Calculated properties

TlHf2N3 [P-3m1] by r²SCAN+rVV10 => mass density 11.75 g/cc, E_coh per atom 6.43 eV atom⁻¹